{"formula": "low-density a-InGaZnO4 (ρ = 5.53 g/cm³)", "case": "O atom (bonded to 1 In and 2 Ga at 1.86 to 2.06 Å), defect-free, quenched sample 3", "xc": "LAK on r2SCAN geometries", "remark": "such values missed their lab check; a learned potential made the glass", "¹⁷O NMR quadrupolar coupling parameter C_Q [MHz]": 3.99}